r2SCAN gives AgGaS2 (silver gallium sulfide) (Pmn2_1) a calculated band-gap energy of 0.15 eV. When AgGaS2 (I-42d) is measured, the band gap is 2.7 eV.
r2SCAN+rVV10 predicts that Bi12Pd4Ba (Im-3) has a closest Pd–Bi contact distance of 2.79 Å and a closest Ba–Bi contact distance of 3.74 Å.
r2SCAN predicts that MnCuAsS4 (Imma) has a μ_0M of 0.28 T and a spin polarization at the Fermi level of 90 %.
r2SCAN gives the 193Ir Mössbauer spectrum of IrMnO4 (Cmmm) an Ir Mössbauer shift δ (w.r.t. Ir metal) of -0.38 mm/s.
r2SCAN gives Ga3RuV12 (Pmmm) a mean Bader basin volume V_Bader of V of 11.9 Å^3, a mean Bader basin volume V_Bader of Ru of 20.4 Å^3 and a mean Bader basin volume V_Bader of Ga of 17.1 Å^3.
r2SCAN+rVV10 gives CH3Cl3Sn (Pnma) a closest C–H contact distance of 1.09 Å, a closest Sn–C contact distance of 2.12 Å and a closest Sn–Cl contact distance of 2.32 Å.
r2SCAN gives Cr3GeN (P-4m2) a closest Cr–N contact distance of 1.99 Å and a closest Cr–Ge contact distance of 2.63 Å.
r2SCAN predicts that AuV3C2 (P6_3/mmc) has a Fermi-level DOS including spin-orbit effects of 0.80 per eV per atom.
r2SCAN gives SnNi2La (Pnma) a lanthanum 5d occupation number per atom of 2.2, a normalized first moment of the occupied La 5d projected density of states about E_F of -2.52 eV, a lanthanum 4f occupation number per atom of 0.2, a normalized first moment of the occupied La 4f projected density of states about E_F of -1.75 eV, a nickel 3d occupation number per atom of 8.9 and a normalized first moment of the occupied Ni 3d projected density of states about E_F of -1.84 eV.
r2SCAN+rVV10 predicts that C12H15ClN4O3 (P-1) has an energy above the convex hull of 206 meV/atom, a cohesive energy of the solid of 4.75 eV atom⁻¹ and a ρ_calc of 1.53 g/cm3.
HSE06 gives SnSrBa (P-62m) a calculated band-gap energy of 0.00 eV.
r2SCAN predicts that AlFe9La2 (Cmmm) has a lanthanum 5d occupation number per atom of 2.6, a normalized first moment of the occupied La 5d projected density of states about E_F of -2.36 eV, a lanthanum 4f occupation number per atom of 0.2, a normalized first moment of the occupied La 4f projected density of states about E_F of -1.55 eV, an iron 3d occupation number per atom of 6.7 and a normalized first moment of the occupied Fe 3d projected density of states about E_F of -2.36 eV.